Simulation summary

wurtzite AlN (P6₃mc), S substituting for N next to an Al monovacancy, charge -1, spin 1/2, about C1 symmetry, nucleus: N with 3 Al at 1.87 to 1.89 Å, with the most spin by DFT-HSE06 → principal component of A(¹⁴N) with the smallest absolute value -7.11 MHz, nitrogen-14 hyperfine interaction tensor eigenvalue with the middle absolute value -7.20 MHz, principal ¹⁴N hyperfine coupling constant of largest magnitude 106 MHz, core-polarization contribution to the ¹⁴N isotropic hyperfine coupling constant -37.3 MHz
wet-etch step in which aqueous HF₂⁻ breaks the Si-Ge bond of the SiGe cluster model Si(SiH₃)₂(OH)-GeH₃, 3 added explicit waters, c(etchant) = 1 mol/L, along the associative path by PBE0-D3(BJ)/SMD//B3LYP-D4 (remark: this method missed its lab check; the change with temperature is unreliable; ωB97M-V's barriers for Ge and SiGe are far above those from measured etch rates) → common logarithm of the transition-state theory (TST) rate per bond per second in 1 molar etchant at 80 °C 3.1
interstitial B at the coincidence interface of Al3Sc(111) with Si-terminated 3C-SiC(111), most stable site, one solute atom per 1.16 nm², matched at 4:13 surface cells, rotated by 13.9°, SiC strained by 4.1% and 4.1% by DFT-r2SCAN (remark: an idealized interface, with no sites tried inside the SiC) → minimum B-Si distance from the solute 2.00 Å, minimum B-Al distance from the solute 2.04 Å, minimum B-Sc distance from the solute 2.72 Å, B solute charge from Bader analysis -2.81 e, Voronoi volume V_V of solute B 12.5 Å^3
zinc-blende GaP (F-43m), Mg substituting for Ga next to a P monovacancy, charge -1, spin 1/2, about Cs symmetry, nucleus: P with 4 Ga at 2.35 to 2.38 Å, 5.85 Å from the atom with the most spin, mean of 2 alike by DD-PBE0 on HSE06 geometries → site spin magnetisation (Voronoi-cell integration) 0.034 electrons
structurally rearranged OH-functionalized amorphous InGaZnO₄ that has adsorbed 6.9 HCl molecules per square nanometer, simulation cell with a 1.16 nm² cross-section parallel to the surface by r²SCAN+rVV10 (remark: a rebuilt layer, which a real surface needn't reach; from a provisional projection; one patch of a glass that a learned potential made) → average ICOHP(Zn–O) after modification over the back bonds that remain intact for a lifted surface Zn bound to 2 added Cl -1.97 eV
dissociation of adsorbed SiH₂Cl₂ into adsorbed SiHCl₂ and H on the I-covered, Si-terminated NbSi₂(10-12) surface (5.2 I nm⁻²), 1.53 nm² of surface per periodic cell by harmonic transition-state theory on RPBE//rev-vdW-DF2 (remark: the surface itself rearranges; the layer rearranges into a higher form than its reference, and a lower one may exist; the barrier may be far too high, as the top wasn't joined to the reactant; no saddle, as the path falls straight to the products; the reactant is unbound in this method, so this means little) → log10(k_f/s⁻¹) at 200 °C 4.1, log10(k_f/s⁻¹) at 300 °C 5.3, log10(k_f/s⁻¹) at 400 °C 6.2
SiO2, recoiling Si atom, α-quartz structure, bonded to 4 O, 180-atom cell at 0 K, kicked along [-0.06 -0.94 1 0.29], 48° from pointing at a bonded neighbour, on a line that passes 1.2 Å from the O atom 1.1 Å ahead, one trajectory after a recoil of 35.7 eV by r²SCAN molecular dynamics → distance of the primary knock-on atom (PKA) from its initial position at 37.63 fs 3.71 Å, distance of the primary knock-on atom (PKA) from its initial position at 55.69 fs 4.39 Å, distance of the primary knock-on atom (PKA) from its initial position at 81.59 fs 5.03 Å, distance of the primary knock-on atom (PKA) from its initial position at 122.85 fs 5.27 Å, distance of the primary knock-on atom (PKA) from its initial position at 186.17 fs 4.07 Å, distance of the primary knock-on atom (PKA) from its initial position at 275.55 fs 3.11 Å
thermal ALD of ZrSi2 on Si-terminated ZrSi2(021) (axes c < a < b) from ZrCp2Cl2, then Si2Cl6, then H2, doses: 10 Pa for 2 s then 100 Pa for 10 s then 100 Pa for 10 s, with 5 s purges by a mean-field microkinetic model on RPBE//rev-vdW-DF2 (worse than guessing on published processes) (remark: this model missed its lab check; the model has no sink for the precursor's carbon, so any that stays limits growth; some by-products' volatility is assumed; no growth of ZrSi2; that may be false, as this functional puts deposition too far uphill) → net growth per cycle (GPC) of Si at 400 °C 0.00 atoms/nm², net growth per cycle (GPC) of Zr at 400 °C 0.00 atoms/nm²
reaction Ni(tmeda)Cl2* → Ni(tmeda)Cl* + Cl* on Al/Ni-terminated NiAl(110) precovered with 7.3 CH3 per nm², 1.64 nm² cell, tmeda: tetramethylethylenediamine by optB88-vdW//rev-vdW-DF2 (remark: the same calculation in rev-vdW-DF2 missed its lab check on clean surfaces' barriers; only an estimate, as no saddle converged) → forward barrier E_a,fwd, referenced to the adsorbed reactant 0.67 eV
Br-adsorbed Al(100) (θ = 12.6 Br/nm², initially adsorbate-free surface), simulation cell with a 1.27 nm² cross-section parallel to the surface by rev-vdW-DF2//r²SCAN+rVV10 (remark: a rebuilt layer, which a real surface needn't reach; r2SCAN+rVV10 missed its lab check on level shifts) → vacuum level relative to the Fermi level 5.49 eV, change in surface work function compared with the surface before modification 1.05 eV
unsupported (010) nanosheet comprising 2 cationic layers of orthorhombic Pca21-HfO₂, c as the polar axis, uptake of 2 H₂O per surface in a 26 Å² cell by r²SCAN+rVV10 (remark: not checked against measurements) → in-plane surface stress τ in the direction of the 5.04 Å cell vector (positive in tension) -1.36 N/m
aqueous-phase reaction Si(CH₂CH₂CF₃)(OH)₂-OSiH₃ + HF breaking the Si-O bond (cluster model of a low-k film or silane monolayer), 3 added explicit waters, c(etchant) = 1 mol/L, along the associative path by PBE0-D3(BJ)/SMD//B3LYP-D4 (remark: this method missed its lab check) → Gibbs free energy of the reactant complex relative to the separated reactants at 25 °C 17.8 kJ/mol, Gibbs energy of activation for TS1 measured from the separated reactants (Si-F formation and H transfer, 25 °C) 65.7 kJ/mol, G_rel of the 1st intermediate (adduct, T = 25 °C, referenced to separated reactants) 59.0 kJ/mol, second-intermediate free energy referenced to the free reactants (adduct, 25 °C) 54.7 kJ/mol, Gibbs free energy of the product complex relative to the separated reactants at 25 °C 12.1 kJ/mol
heavily doped InSb (F-43m) with 6.25% substitution of Sb by C ([C] = 9.0×10²⁰ cm⁻³), periodically arranged neutral impurities, cell dimensions from r2SCAN+rVV10 for the undoped crystal, no spin-orbit interaction by HSE06 on r²SCAN geometries (remark: this method missed its lab check; the doped cell's gap is inverted) → blue shift of the absorption edge 0.198 eV
bare Pd(111), C atom (in C2H5Al; bonded to 3 H and C) of reacted AlEt3 (split into C2H5Al (on Pd) and 2 × C2H5 (on Pd)), coverage 0.95 per nm² by r²SCAN ΔSCF on r²SCAN+rVV10 geometries (remark: not checked against measurements; other products may be lower; a charge-transfer final state, so the main line may lie higher) → core-level C 1s binding-energy shift (relative to C bonded to 3 H and C in gaseous AlEt3, after adding the adsorbate-free surface's work function) -0.54 eV, final-state (screening) part of the C 1s shift (relative to C bonded to 3 H and C in gaseous AlEt3, after adding the adsorbate-free surface's work function) -1.66 eV
(CH₃)₃CNH₂(ads) → CH₃C(CH₂)(CH₃)NH₂(ads) + H(ads) on Ru(0001) at a NH precoverage of 7.9 nm⁻², 1.02 nm² of surface per periodic cell by optB88-vdW//rev-vdW-DF2 (remark: the same calculation in rev-vdW-DF2 missed its lab check on clean surfaces' barriers; any barrier to entering the layer is left out) → apparent activation barrier, referenced to the gas-phase reactant 0.09 eV
TaAl3 (I4/mmm), D022 structure, in shear on (110) along [1-10], other stresses relaxed by DFT-r2SCAN → τ_true(γ = 1.4%) 1.17 GPa, τ_true(γ = 3.5%) 2.93 GPa, τ_true(γ = 7%) 5.80 GPa, τ_true(γ = 10.5%) 8.36 GPa, τ_true(γ = 14%) 10.3 GPa
wurtzite GaN (P6₃mc), Fe substituting for Ga next to P substituting for N, charge 0, spin 5/2, about C3v symmetry, nucleus: Ga with 4 N at 1.94 to 1.96 Å, 4.8 Å from the atom with the most spin by DD-PBE0 on HSE06 geometries (remark: the isotropic part lacks core polarization) → ⁶⁹Ga isotropic hyperfine coupling 2.94 MHz, anisotropic part (A∥ − a_iso)/2 of the ⁶⁹Ga hyperfine interaction 0.46 MHz
zinc-blende InP (F-43m), Pt interstitial, with 1 × 10²⁰ cm⁻³ of charge-neutral defects by HSE06 (partly with r²SCAN force constants) + T-matrix and Boltzmann transport (remark: the same calculation in r2SCAN missed its lab check; from a small supercell, whose images affect the defect strongly; rough, as an atom is too loosely held to be harmonic) → drop in κ_lat at room temperature 82 %, increase in thermal resistivity at room temperature 62 m K/kW
gaseous HfCpBr2, name: dibromo(cyclopentadienyl)hafnium by binary-encounter-Bethe (BEB) theory on G0W0 levels//ωB97X-D3(BJ) (remark: not checked against measurements) → total ionization cross section at an incident electron energy of 50 eV 24.6 Å², total ionization cross section at an incident electron energy of 70 eV 25.1 Å², total ionization cross section at an incident electron energy of 100 eV 23.8 Å², total ionization cross section at an incident electron energy of 200 eV 18.2 Å², total ionization cross section at an incident electron energy of 500 eV 10.4 Å², total ionization cross section at an incident electron energy of 1000 eV 6.23 Å²
amorphous Ga-Zn oxide (Ga:Zn = 1:2), Zn atom (bonded to 4 O; 2.17 Å from the defect) at an O vacancy (charge +2; the missing O was bonded to 1 Ga and 2 Zn; nearest metals Zn at 2.0 Å, Ga at 2.0 Å, Zn at 2.2 Å, Ga at 3.2 Å and Zn at 3.2 Å) by DFT-r2SCAN (remark: such values missed their lab check; a learned potential made the glass; includes a lasting rearrangement of the glass) → QCC C_Q for Zn-67 19.3 MHz, asymmetry η_Q of the quadrupole coupling tensor 0.43
C (Fd-3m), S on a lattice site next to the H interstitial, μ_tot(q = 0) = 1 μB, μ_tot(q = -1) = 0 μB by DD-r²SCAN → acceptor ionization energy (0/−) 5.44 eV, acceptor level (0/−) below E_c 0.15 eV
Si–Cl bond-breaking reaction of SiH(SiH₃)₂–Cl, a cluster model for Si following halogen-based etching, with HF₂⁻(aq), 3 added explicit waters, c(etchant) = 1 mol/L, along the associative path by ωB97M-V/C-PCM//B3LYP-D4 (remark: this method missed its lab check; no saddle was found, so a constrained structure stands in for it) → Gibbs free energy change ΔG on going from the separated reactants to the second TS (Si–Cl scission) at 25 °C -14.9 kJ/mol
gaseous Hf(SiH3)(NMe2)3, name: tris(dimethylamido)(silyl)hafnium by ωB97X-D3(BJ) → Hf–Si interatomic distance 2.737 Å, Hf–N distance (center to ligand) 2.024 Å, ∠N–Hf–N 113 degrees, θ_N-Hf-Si 106 degrees
wet-etch step in which aqueous HF₂⁻ breaks the Ge-Si bond of the SiGe cluster model GeH₂(SiH₃)-SiH₃, direct reaction in 1 M etchant without forming an adduct, 4 extra explicit solvent waters by LC-ωPBE-D3(BJ)/SMD//B3LYP-D4 (remark: this method missed its lab check; the change with temperature is unreliable; ωB97M-V's barriers for Ge and SiGe are far above those from measured etch rates) → common logarithm of the transition-state theory (TST) rate per bond per second in 1 molar etchant at 80 °C -13.0
corundum (Al₂O₃), Ge substituting for Al next to Hf substituting for Al, charge +1, spin 1/2, about C3 symmetry, nucleus: Al with 6 O at 1.81 to 2.03 Å, 3.77 Å from the atom with the most spin, mean of 3 alike by DD-PBE0 on HSE06 geometries (remark: this charge is never the stable one; the isotropic part lacks core polarization) → isotropic component of the aluminum-27 hyperfine interaction 7.09 MHz, ²⁷Al dipolar hyperfine coupling b (A_∥ = a_iso + 2b) 0.89 MHz
Al2O3 on As-terminated In0.5Ga0.5As(001), As atom (bonded to 1 Ga at 2.45 Å, 1 Al at 2.58 Å and 1 In at 2.67 Å; 1.7 Å from the defect's centre; 0.8 Å into the In0.5Ga0.5As from the interface) at an As dangling bond (backed by one Al, one Ga and one In) with added F (charge -2; 0.1 Å into the In0.5Ga0.5As from the interface) in a stack by PBEsol ΔSCF on HSE06 geometries (remark: atoms' shifts narrowly missed their lab check; one small model of the interface; the alloy is an ordered stand-in; the passivant doesn't stay bonded at the defect; the defect has rebonded away from its first site) → ΔE_B(As 3d) relative to the same atom in the defect-free system -1.40 eV, As 3d initial-state shift referenced to the same atom without the defect -1.11 eV, final-state contribution to the As 3d core-level shift relative to the same atom without the defect -0.29 eV
V₂N (P-31m), Mn in solid solution, element-rich limits at μ_i = μ_i(pure element) or where a vacancy formation energy reaches zero, other compounds neglected by PBEsol on r²SCAN geometries (remark: not checked against measurements; this route is in doubt) → equilibrium interstitial diffusion activation energy Q in the V-rich limit, measured from its lowest-energy site 3.78 eV, equilibrium interstitial diffusion activation energy Q in the N-rich limit, measured from its lowest-energy site 5.47 eV
SiO2 on Si(001), Si atom (bonded to 3 Si at 2.34 to 2.40 Å and 1 As at 2.39 Å; bonded to the added As; 1.9 Å into the Si from the interface) at a Si dangling bond (backed by three Si, a model of the Pb1 centre) with As in place of the Si (charge 0; 0.5 Å into the Si from the interface) in a stack by r²SCAN ΔSCF on HSE06 geometries (remark: atoms' shifts narrowly missed their lab check; one small model of the interface; the frozen core made Si's shifts 12% too large in test molecules) → Si 2p core-level shift relative to the mean binding energy inside defect-free Si 0.20 eV
PH₃ on the 2×1 reconstructed Si(100) surface terminated by one Br per dimer atom, molecular adsorption, coverage 0.85 nm⁻² by RPBE-D3//r²SCAN+rVV10 (remark: not checked against measurements) → adsorption energy, defined as E(adsorbate/surface) − E(surface) − E(free adsorbate) -0.17 eV
the reaction H2O2* → 2 OH* on Rh(111) precovered with 9.9 CO per nm², 1.01 nm² cell by harmonic transition-state theory on optB88-vdW//rev-vdW-DF2 (remark: the same calculation in rev-vdW-DF2 missed its lab check on clean surfaces' barriers; any barrier to entering the layer is left out) → decadic logarithm of the reactive sticking coefficient at 300 °C in the absence of blocking by the layer -0.1
ferroelectric TaLiO₃, Ag substituting for Li by DFT-HSE06 (remark: less sure for a partly filled d or f shell; a charge may not be stable; the host's gap is unsure) → transition level (4+/3+) above E_v 0.77 eV, transition level (4+/3+) below E_c 4.65 eV, triple donor level (3+/2+) above E_v 0.92 eV, triple donor level (3+/2+) below E_c 4.50 eV, double donor level (2+/+) above E_v 1.52 eV, double donor level (2+/+) below E_c 3.91 eV
B-segregated Ru(0001)/wz-AlN(000-1) coincidence interface, N-terminated, Ru-site substitutional solute 1.6 Å off the interface plane, 1 solute per 0.76 nm², 4:3 surface-cell ratio, 30° in-plane rotation, AlN under 0.5% and 0.5% strain by DFT-r2SCAN (remark: not checked against measurements; an idealized interface, with no sites tried inside the AlN) → segregation energy with respect to the interstitial solute in bulk Ru (negative if bound) -0.37 eV